Simulation summary

compound, symmetry, system, method, remark, result
iridium(III) sulfide, Pbcn, "platinum incorporated on the iridium sublattice (Pt_Ir), 1 in every 16 substituted", HSE06, -, theoretical width of the largest electronic gap close to EF 1.184 eV; theoretical electronic gap between occupied and empty levels 0.000 eV
Sn3Cu2, -, "(0001)-cut slab, thickness ~13 Å, Al replacing the outermost Sn atoms", r2SCAN, -, theoretical energy band gap 0.00 eV
LuLiS2, R-3m, "nitrogen incorporated on the sulfur sublattice (N_S), 1 in every 14 substituted", PBEsol, -, theoretical width of the largest electronic gap close to EF 1.985 eV; theoretical electronic gap between occupied and empty levels 0.000 eV
Ta2PtAl3, P63/mmc, -, EAM (force field), doubtful: it relaxed to a cell whose proportions differ from the given one's by over 8%; without LO-TO splitting, highest Γ-point phonon frequency 426 1/cm
CdZn3Se2Te2, Cm, "(010) surface, 4.2 Å film", r2SCAN, -, E_vac − E_CBM 3.05 eV
W2LaSi2C, P4/mmm, -, LDA, -, mean density of states in a window of roughly ±0.4 eV centred on EF 0.466 states/eV per atom
HfTaSnSe6, Cm, -, PET-OMAD-S (machine-learned potential), doubtful: it includes the strain energy of another functional's geometry, formation energy from the elements -0.80 eV/atom
CaSr5O6 (010), C2/m, film 10.8 angstroms in thickness, HSE06, -, E_vac − E_CBM 0.97 eV
Zn5Ag4 (100), I4/mmm, film 16.5 angstroms in thickness, r2SCAN, -, work function φ 4.18 eV
Al2SiTe (110), I-42d, film 14.7 angstroms in thickness, mBEEF, -, E_vac − E_CBM 4.51 eV
Ta2Y2C3 (001), C2/m, film 5.4 angstroms in thickness, HSE06, doubtful: it includes the strain energy of another functional's geometry, surface formation energy 2.08 J/m^2
MnCrV4, P4/mmm, "neutral vanadium-site vacancy (v_V) (next to 1 Cr, 4 Mn and 9 V), 24-atom simulation cell", r2SCAN, -, average outward relaxation of the first-neighbor shell around the defect -0.015 Å; maximum host-atom displacement 0.080 Å
LaCaSe2 (001), I41/amd, film 14.8 angstroms in thickness, PET-OMAD-S (machine-learned potential), -, surface formation energy 0.43 J/m^2
Al5NiCoRu3, P4mm, "neutral ruthenium-site vacancy (V_Ru) (next to 8 Al, 1 Co and 5 Ru), 40-atom simulation cell", r2SCAN, -, average outward relaxation of the first-neighbor shell around the defect -0.008 Å; maximum host-atom displacement 0.030 Å
Ga4NPAs2 (100), I-42m, film 5.3 angstroms in thickness, HISS, -, theoretical energy band gap 1.06 eV
Al5P3AsSb, R3m, "germanium incorporated on the phosphorus sublattice (Ge_P) (site 2 of 3), 1 in every 12 substituted", LDA, doubtful, total spin moment ms of the cell 0.001 Bohr magnetons; highest spin moment of any atom 0.000 Bohr magnetons